Calculated properties

## monoclinic ZrO2, N incorporated on the O sublattice paired with a F interstitial (N_O–F_i), charge -1, spin 1/2, on the O site with 3 Zr at a mean 2.09 Å, about C1 symmetry, nucleus: Zr with 6 O at 2.05 to 2.32 Å and 1 N at 2.18 Å, 2.18 Å from the atom with the most spin
DD-PBE0 on HSE06 geometries results
remark: this charge is never the stable one; the isotropic part is numerically unsure by about 3 MHz; the isotropic part lacks core polarization
isotropic ⁹¹Zr hyperfine coupling a: 8.53 MHz